First-principles data

compound  system  theory  remark  parent-crystal ΔE vs. bulk monoclinic (P21/c) [meV per cation]
polar o-phase (Pca21) HfO2 (011) film with 8 layers of metal ions and vacuum on both sides  top and bottom surfaces each losing 1 O per 37 Å² cell and gaining 2 F per O lost, polar direction c  LDA on r2SCAN+rVV10 geometries  not checked against measurements  48.6
free-standing ZrO2 slab (parent phase: tetragonal P42/nmc, orientation: (101), cation layers: 3)  lattice allowed to relax in the film plane, areas evaluated as cut, nothing adsorbed, axes of the 3.6 × 3.6 × 5.2 Å cell  PBEsol on r2SCAN+rVV10 geometries  not checked against measurements  78.7